First-principles data

HSE06 predicts that RuSi7 [R-3] has a calculated band gap E_g of 0.37 eV. HSE06 gives KOF [I4mm, no. 107] a calculated band gap E_g of 5.13 eV. r2SCAN predicts that GeRe2O6 [Pbcn, no. 60] has a calculated band gap E_g of 0.57 eV. HSE06 predicts that SrCaSn2O6 [R-3] has a calculated band gap E_g of 4.68 eV. HSE06 gives ZnSr2As2 [Ibam, no. 72] a calculated band gap E_g of 1.12 eV. HSE06 gives CuCeRbSe3 [Cmcm, no. 63] a calculated band gap E_g of 1.64 eV. r2SCAN+rVV10 gives AuSr2Te [Cmcm, no. 63] a calculated band gap E_g of 0.00 eV. DD-RSH-CAM with spin-orbit coupling gives zircon-type TaBO4 a calculated band gap E_g of 6.30 eV.